Simulation summary

- Al4CuCoTi2 (No. 166), (11-20)-plane biaxial strain: +1%: DFT-PBEsol mean atomic volume 14.0 Å³/atom
- Zn4CdMgO6 (No. 143), (0001)-plane biaxial strain: -1.5%: DFT (r2SCAN) mean atomic volume 12.3 Å³/atom
- Fe2La3Ge4 (No. 12): DFT-PBEsol mean atomic volume 20.6 Å³/atom
- In3Al2GaN5As (Cm), -1.5% uniaxial strain along [010]: MACE-MPA-0 (machine-learned potential) mean atomic volume 14.9 Å³/atom
- Al3Ga5N4P4 (No. 160): SevenNet-0 (machine-learned potential) mean atomic volume 15.6 Å³/atom
- FeSbO4 (I41md), +1.2% biaxial strain in the (001) plane: DFT (r2SCAN) mean atomic volume 11.2 Å³/atom
- Ru4RhHf5 (No. 123), (001)-plane biaxial strain: -1%: DFT-PBEsol mean atomic volume 16.3 Å³/atom
- GaAlAu2Ba (No. 25): DFT-PBEsol mean atomic volume 22.0 Å³/atom
- Zn3Mg3S4Se2 (No. 156), uniaxial strain ∥ [1-100]: +1%: PET-MAD-S 1.6 (machine-learned potential) mean atomic volume 22.3 Å³/atom
- CuNiLa2Si4 (No. 38): MACE-MPA-0 (machine-learned potential) mean atomic volume 18.5 Å³/atom
- CuSrSe2 (No. 63): DFT (r2SCAN) mean atomic volume 26.3 Å³/atom
- B20 cobalt monosilicide (No. 198), uniaxial strain ∥ [111]: -1%: DFT (LDA) mean atomic volume 10.3 Å³/atom
- Sr2SiO4 (I4/mmm): DFT-PBEsol mean atomic volume 11.9 Å³/atom
- Bi2Pb2Se5 (No. 164): rev-vdW-DF2 mean atomic volume 28.6 Å³/atom
- TiMg6O8 (No. 225): hybrid DFT (HSE06) mean atomic volume 9.9 Å³/atom
- Bi2ScNaO6 (No. 146): WC mean atomic volume 14.3 Å³/atom
- Ga3ZnAu2 (No. 224): DFT-PBEsol mean atomic volume 18.4 Å³/atom
- L11 PtCu (R-3m): BLYP mean atomic volume 14.8 Å³/atom
- Na2SnBr4 (Cmmm): DFT (r2SCAN) mean atomic volume 30.8 Å³/atom
- BiGaNb6 (No. 200): PET-MAD-S 1.6 (machine-learned potential) mean atomic volume 18.3 Å³/atom
- beta-indium monoselenide (No. 194), uniaxial strain ∥ [0001]: +1%: HSE06+D3 mean atomic volume 30.5 Å³/atom
- AlLuZnTe4 (No. 82): DFT-PBEsol mean atomic volume 33.3 Å³/atom
- C16H20Te2 (No. 2): r2SCAN+D3(BJ) mean atomic volume 10.1 Å³/atom
- MgPbSSe (No. 166), R3m chemical order, 12% hetero-pairs: hybrid DFT (HSE06) mean atomic volume 23.2 Å³/atom